Calculated properties

r2SCAN on r2SCAN+rVV10 geometries gives reacted SF4 (split into F2OS (with O from the slab, on Ir) and 2 × F (on Ir)) on p(2×2)-O/Ir(111) (0.25 ML, fcc hollow) (surface coverage 0.98 nm⁻²) (remark: other products may be lower) a work function with the adsorbate of 6.33 eV.
r2SCAN on r2SCAN+rVV10 geometries predicts that reacted SiMe2Cl2 (split into C2H6ClSi (on Al and Ni) and Cl (on Al and Ni)) on bare, unpassivated (110) NiAl (surface coverage 1.08 nm⁻²) (remark: other products may be lower) has a work function with the adsorbate of 4.47 eV.